Task: estimate the ωB97M-V/SMD//B3LYP-D4 result for the intermediate in the aqueous cleavage of the Ge-Si bond of Ge(SiH3)3-SiH3 (a cluster model of SiGe) by OH⁻ with N(CH3)4⁺ (3 further explicit waters, etchant at 1 mol/L, its parts already together, direct path with no adduct; at this point: with the bond broken and a new group on the center).
Answer: Ge-Si Wiberg bond order (bond to the leaving group) 0.03, partial charge on the central Ge from IAO population analysis 0.28 e, leaving Si atom charge (IAO) -0.28 e and Wiberg bond order of the new Ge–O bond 0.71

Task: estimate the LAK on r²SCAN geometries result for a Ga atom (bonded to 4 O; 3.53 Å from the defect) at interstitial H (charge -1; as H on metal; nearest metals Ga at 1.5 Å, Ga at 2.5 Å, Ga at 2.8 Å, Ga at 3.2 Å and Ga at 3.4 Å) in amorphous Ga2O3 (a-Ga2O3) (remark: such values missed their lab check; a learned potential made the glass; usually not the lowest form at this charge).
Answer: gallium-71 quadrupolar coupling C_Q -17.0 MHz

Q: What does r²SCAN+rVV10 give for a C atom (in CO; bonded to O, and to Co of the surface) of the adsorbed product of the step CCTBA → CO* + C11H10Co2O5* (CCTBA dissociates at its Co-C bond) on clean (0001) surface of cobalt (θ = 1.19 nm⁻²) (remark: the product may have lower forms)?
A: The carbon–oxygen bond length is 1.16 Å, the length of the C-Co bond to the substrate is 1.76 Å and the vertical distance above the highest heavy atom of the adsorbate-free surface is 1.7 Å.

Q: What does r²SCAN on HSE06 geometries give for Ti at the Hf position neighboring Al at the Si position in zircon-type hafnium silicate (charge +1, spin 1, about C1 symmetry, nucleus: O with 1 Si at 1.65 Å, 1 Hf at 2.18 Å and 1 Ti at 2.29 Å, 4.03 Å from the atom with the most spin) (remark: in a test radical the isotropic part was over 25% off the all-electron value)?
A: The ¹⁷O Fermi contact term is -38.4 MHz and the ¹⁷O anisotropic hfi parameter (A∥ − a)/2 is -26.8 MHz.

Task: estimate the r²SCAN+rVV10 result for the band of the Mo-Cl stretch of Cl bonded to Mo (mixed with the skeletal bend at Mo bonded to Cl and three O; one mode per cell) at the reacting site after the step O-SiMe3* + MoO2Cl2 → O-MoO2Cl* + SiMe3Cl (earlier: SiMe3(NMe2) binds at O-H and loses NMe2 as HNMe2) on alpha-cristobalite SiO2 (101) surface carrying 4.9 × 10¹⁴ single silanols/cm² (cell covering 1.6 square nanometres) (remark: not checked against measurements; the product may have lower forms; less sure, as it couples to atoms that were held).
Answer: integrated IR absorption intensity per cell, polarised along the surface normal 26 km/mol

Q: What does DFT-LDA give for rock-salt Zn0.67Mg0.33O with 2.08% Zr substitution and 2.08% compensating cation vacancies (both per cation site) (stress-free, Zn30Mg16ZrO48 SQS supercell, one configuration) (remark: not checked against measurements)?
A: The lattice parameter a is 4.205 Å.

Task: estimate the rev-vdW-DF2 result for F absorbed interstitially just beneath the TiSi(210) surface with Si/Ti termination (axes b < c < a, the most weakly bound atom of an adsorbed layer of 10.3 F atoms/nm² (10 per cell), with the others left on the surface, most stable site up to 2.15 Å deep) (remark: this method missed its lab check on pure metals; metastable, as a structure with a displaced host atom lies over 1 eV lower; reference state: metastable, as a structure with a displaced host atom lies lower).
Answer: relative energy (on-surface fluorine taken as zero) 2.29 eV

Task: estimate the hybrid DFT (HSE06) result for a missing O atom neighboring Ba at the Hf position in baddeleyite-type hafnium oxide (charge -3, spin 1/2, on the O site with 3 Hf at a mean 2.08 Å, about C1 symmetry, nucleus: Ba with 7 O at 2.39 to 3.08 Å, part of the defect, 3.39 Å from the atom with the most spin) (remark: the isotropic part lacks core polarization).
Answer: isotropic ¹³⁷Ba hyperfine coupling a -4.59 MHz and anisotropic ¹³⁷Ba hyperfine parameter b (A∥ = a + 2b) 7.89 MHz

Task: estimate the DFT (r2SCAN) result for a Ga atom (with a share of the trapped electrons; neighbours O at 1.89, 1.93 and 1.95 Å; nearest metal Zn at 2.55 Å; 2.29 Å from the defect) at interstitial H (charge -1; as a hydroxyl; nearest metals Ga at 2.3 Å, Zn at 2.3 Å, Zn at 2.6 Å, Zn at 2.7 Å and Zn at 2.8 Å) in In-Ga-Zn oxide (amorphous, 1:3:6 metal atomic ratio) (remark: such values missed their lab check; a learned potential made the glass; metals trap two of the electrons, and in HSE06 such forms are almost never as stable as charge +1; the sign means little, as η is near 1).
Answer: gallium-71 quadrupolar coupling C_Q -19.8 MHz and electric-field-gradient (EFG) asymmetry η 0.94

Task: estimate the r²SCAN+rVV10 result for the etch step (*Si)SiBr3 + Br(g) → *Si• + SiBr4(g) (Br• breaking the last Si-Si back bond; once the site has reacted with 2 HBr) on Si(100)-(2×1), with one H on each dimer atom (1.18 nm² cell).
Answer: Si-Br separation at the saddle point (bond formed in the reaction) 2.83 Å, r‡(Si-Si), bond cleaved in the reaction 2.53 Å and ν_imag of the transition state (lower bound) 180 cm⁻¹

Task: estimate the ωB97M-V/SMD//B3LYP-D4 result for the aqueous cleavage of the Si-N bond of Si(NH2)2F-N(SiH3)2 (a cluster model of silicon nitride) by H3PO4 with H3O⁺ (3 further explicit waters, etchant at 1 mol/L, its parts already together, associative path) (remark: this method missed its lab check).
Answer: electronic energy ΔE of the prereaction complex referenced to the free reactants -77.5 kJ mol⁻¹, electronic energy of INT1 (adduct) relative to the isolated reactants -115.7 kJ mol⁻¹, relative electronic energy of TS2 (H transfer, separated reactants as zero) -108.4 kJ mol⁻¹, electronic energy of the addition intermediate Int2 relative to the separated-reactant asymptote -155.8 kJ mol⁻¹, electronic energy of adduct INT3 minus the sum of the electronic energies of the isolated reactants -185.3 kJ mol⁻¹ and electronic energy of the fourth transition state (hydrogen transfer) relative to the isolated reactants -169.8 kJ mol⁻¹

Task: estimate the ωB97M-V//ωB97X-D3(BJ) result for the reactant complex of the gas-phase abstraction Al(CH3)3 + Br → Al(CH2)(CH3)2 + HBr (doublet) (remark: not checked against measurements).
Answer: enthalpy relative to the separated reactants at 298 K -120.6 kJ mol⁻¹

Q: What does RPBE//rev-vdW-DF2 give for HCOO adsorbed on CH2CHCH2-precovered Rh(211) with 2.8 CH2CHCH2 per nm² (1.07 nm² of surface per periodic cell) (remark: the same calculation in rev-vdW-DF2 missed its lab check on clean surfaces)?
A: The formation energy taking H2O(g), CH4(g) and H2(g) as reference states is 2.18 eV and the adsorption energy difference from the bare surface (positive if weaker) is 0.75 eV.

Q: What does HSE06-D3(BJ)//r²SCAN+rVV10 give for the etch step CF3I(g) → CF3 (on 1 In) + I (on 1 P) (CF3I breaking its C-I bond) on clean (110) surface of InP (simulation cell with a 1.47 nm² cross-section parallel to the surface) (remark: not checked against measurements)?
A: The binding energy of the reactant on the surface before reaction (negative if bound) is -0.75 eV and the energy of reaction, separated reactants to product is -0.79 eV.

Task: estimate the hybrid DFT (HSE06) result for Ti at the Al position neighboring Si at the Al position in aluminum nitride (charge +1, spin 1/2, about C1 symmetry, nucleus: Al with 4 N at 1.87 to 1.95 Å, 3.17 Å from the atom with the most spin).
Answer: Voronoi spin population of the atom 0.007 electrons, Ns↑ − Ns↓ in the atom's PAW sphere 0.001 electrons, atomic p spin population ρp (PAW sphere) 0.002 electrons and integrated d spin density inside the atomic PAW sphere 0.001 electrons

Task: estimate the r²SCAN on r²SCAN+rVV10 geometries result for an F atom (bonded to Al of the surface; one of 3 alike) of reacted SF6 (split into F3S (with no bond to the surface) and 3 × F (on Al)) on clean (111) surface of aluminum (θ = 0.91 nm⁻²) (remark: other products may be lower).
Answer: Bader atomic charge q(F) in the electronic ground state -0.88 e, Bader charge of F with the core hole (hole charge included) -0.09 e, Bader electrons gained by the adsorbate upon core-hole creation (overestimates the charge transfer) 0.41 and difference between the highest and lowest initial-state F 1s shifts of like atoms 0.50 eV